| crystal | system | functional | remark | lowest removal energy found among the sites, with any ligands supplied by the surface [eV] |
|---|---|---|---|---|
| initially bare monoclinic HfO2(-111), after replacing 6.9 O per nm² by 2 Cl each | removal of one surface atom as HfCl4(g), 1.31 nm² cell | HSE06//r²SCAN+rVV10 | not checked against measurements; a rebuilt layer, which a real surface needn't reach; an upper bound | 0.07 |
| wurtzite-phase ZnO(0001), hydroxylated at 5.6 bridging OH per nm², with a subsequently adsorbed load of 5.5 HF per nm² | removal of one surface atom as ZnF2(g), 1.08 nm² cell | r²SCAN+rVV10 | not checked against measurements; a rebuilt layer, which a real surface needn't reach; an upper bound; the polar slab has an unscreened field | 4.40 |
| Si0.5Ge0.5(100)-(2×1), with one H on each dimer atom, after adsorbing 19.6 O per nm² | removal of one surface atom as SiH(g), 1.23 nm² cell | rev-vdW-DF2//r²SCAN+rVV10 | not checked against measurements; a rebuilt layer, which a real surface needn't reach; an upper bound; one random arrangement of the alloy | 7.51 |
| bare Cu(111) | removal of one surface atom as Cu(g), 0.66 nm² cell | RPBE//r²SCAN+rVV10 | not checked against measurements; an upper bound | 3.77 |
| H/NiAl(110) with 26.0 H atoms nm⁻² adsorbed on the originally clean surface | removal of one surface atom as AlH3(g), 0.92 nm² cell | rev-vdW-DF2//r²SCAN+rVV10 | not checked against measurements; a rebuilt layer, which a real surface needn't reach; an upper bound | 1.29 |
| OH-terminated β-Ga2O3(010) (5.8 terminal and 5.8 bridging groups per nm²) with 4.4 HCl adsorbed per nm² | removal of one surface atom as H2O(g), 1.37 nm² cell | HSE06//r²SCAN+rVV10 | not checked against measurements; an upper bound | 0.42 |
| Si(111), with one H on each top Si atom, after replacing 7.8 H per nm² by Cl | removal of one surface atom as SiCl4(g), 1.15 nm² cell | RPBE//r²SCAN+rVV10 | not checked against measurements; an upper bound; its electronic state is in doubt | 4.55 |
| H-adsorbed Al(110) (θ = 17.8 H/nm², initially adsorbate-free surface) | removal of one surface atom as AlH3(g), 0.90 nm² cell | rev-vdW-DF2//r²SCAN+rVV10 | not checked against measurements; a rebuilt layer, which a real surface needn't reach; an upper bound | 1.72 |